Simulation summary

According to PET-OMAD-S (machine-learned potential), the (110) surface of cubic GaSb (film thickness 8.6 Å) has an E$_{surf}$ of 0.5 J m-2.
According to PBE, the (100) surface of lanthanum rhodium arsenide (LaRh$_2$As$_2$) (P4/nmm) (film thickness 8.7 Å) has an E$_{surf}$ of 0.9 J m-2.
According to PET-OMAD-S (machine-learned potential), the (11$\bar{2}$0) surface of ordered Zr$_{0.5}$Ti$_{0.5}$C (R$\bar{3}$m) (film thickness 4.8 Å) has an E$_{surf}$ of 3.6 J m-2.
At the LDA level, the (010) surface of ordered Zr$_{0.5}$Ti$_{0.5}$Si (Pmc2$_1$) (film thickness 5.1 Å) (remark: doubtful: it includes the strain energy of another functional's geometry) shows an E$_{surf}$ of 2.7 J m-2.
According to PBEsol, the (100) surface of ordered Sc$_{0.8}$Al$_{0.2}$N (C2/m) (film thickness 13.5 Å) has an E$_{surf}$ of 3.6 J m-2.
According to PBE+D4, the (11$\bar{2}$0) surface of ordered Ga$_{0.5}$Al$_{0.5}$N (R3m) (film thickness 6.3 Å) (remark: doubtful: it includes the strain energy of another functional's geometry) has an E$_{surf}$ of 2.5 J m-2.
At the PBE level, the (110) surface of CsCl-type LiAg (film thickness 8.8 Å) (remark: doubtful: it includes the strain energy of another functional's geometry) shows an E$_{surf}$ of 0.6 J m-2.
At the PBE level, the (010) surface of FeCoB2 (Amm2) (5.7 Å film) shows an E$_{surf}$ of 3.2 J m-2.